Computed values

Compound; Symmetry; Method; Result
tetragonal TaFe2Ru; P4mm; r2SCAN + spin-orbit coupling; "Ta orbital moment for magnetization along the c axis -0.021 μB; Ru orbital moment for magnetization along the c axis 0.009 μB; orbital magnetic moment of ruthenium with spins along the a axis 0.018 μB"
monoclinic Na3AlCr2S6; C2/m; r2SCAN + spin-orbit coupling; "orbital magnetic moment of chromium with spins along the a axis -0.017 μB; Cr orbital moment for magnetization along the b axis -0.017 μB"
tetragonal Sc2MnCuC; P4/mmm; r2SCAN + spin-orbit coupling; "Mn orbital moment for magnetization along the c axis 0.009 μB; orbital magnetic moment of manganese with spins along the a axis 0.002 μB"
RbTl2MnCl5; I4/mcm; r2SCAN + spin-orbit coupling; "Mn orbital moment for magnetization along the c axis 0.005 μB; orbital magnetic moment of manganese with spins along the a axis 0.006 μB"
monoclinic Mn2Pd8In; C2/m; r2SCAN + spin-orbit coupling; "Mn orbital moment for magnetization along the b axis 0.017 μB; orbital contribution to the Mn magnetic moment with spins oriented along [0.16 0 1] 0.016 μB"
Sc3Mn2Si3; Cmcm; r2SCAN + spin-orbit coupling; "orbital magnetic moment of manganese with spins along the a axis 0.013 μB; Mn orbital moment for magnetization along the c axis 0.013 μB"
MnPd6Ag; P4/mmm; r2SCAN + spin-orbit coupling; "Mn orbital moment for magnetization along the c axis 0.015 μB; orbital magnetic moment of manganese with spins along the a axis 0.016 μB"
V3CrPt12; P4/mmm; r2SCAN + spin-orbit coupling; orbital magnetic moment of chromium with spins along [110] 0.079 μB
MoFeNiIr; I-4m2; r2SCAN + spin-orbit coupling; "Mo orbital moment for magnetization along the c axis 0.014 μB; Ni orbital moment for magnetization along the c axis -0.007 μB; orbital magnetic moment of molybdenum with spins along [110] 0.008 μB; orbital magnetic moment of iron with spins along [110] 0.073 μB"
tetragonal MgFeRh; P4/nmm; r2SCAN + spin-orbit coupling; "Fe orbital moment for magnetization along the c axis 0.055 μB; Rh orbital moment for magnetization along the c axis 0.042 μB; orbital magnetic moment of iron with spins along the a axis 0.053 μB; orbital magnetic moment of rhodium with spins along the a axis 0.042 μB"
trigonal CrV2Se4S2; P3m1; r2SCAN + spin-orbit coupling; orbital magnetic moment of chromium with spins along the a axis -0.011 μB
tetragonal YTaCo2; P4/mmm; r2SCAN + spin-orbit coupling; "Y orbital moment for magnetization along the c axis 0.000 μB; orbital magnetic moment of yttrium with spins along the a axis -0.013 μB"